DFT results

reaction Si(SiH₃)Cl₃(g) + e⁻ → SiCl₃⁻(g) + SiH₃(g) | ωB97M-V//ωB97X-D3(BJ) (remark: not checked against measurements) | thermochemical threshold energy at 0 K 0.33 eV
2H-aluminum nitride, Auᵢ center, in the lowest form on its migration path | HSE06 (remark: a rival form or path lies close; not checked against measurements) | lowest principal value of the elastic dipole (positive if it expands the crystal) (charge -1, Fermi level at the valence band top) 26.0 eV | middle principal value of the elastic dipole (positive if it expands the crystal) (charge -1, Fermi level at the valence band top) 30.8 eV | highest principal value of the elastic dipole (positive if it expands the crystal) (charge -1, Fermi level at the valence band top) 38.9 eV
Si(111), with one H on each top Si atom, etch step (*Si)GeH3 + H2O(g) → *SiH + GeH3(OH)(g) (H2O breaking the last Ge-Si back bond), 1.15 nm² cell | r2SCAN+rVV10 (remark: its k-points omit Γ, so the gap may be too wide) | lowest unoccupied level of the slab (after the step, with any gaseous product gone, relative to vacuum) -3.62 eV
second intermediate in the aqueous cleavage of the Si-O bond of Si(OH)2-O in the ring Si(OH)2O(Si(OH)2O) (a cluster model of strained SiO2) by water, 3 further explicit waters, in pure water, associative path; at this point: adduct | ωB97M-V/SMD//B3LYP-D4 | Si-O Wiberg bond order (bond to the leaving group) 0.37 | intrinsic atomic orbital charge on the central Si 1.89 e | intrinsic atomic orbital charge on the leaving O -0.99 e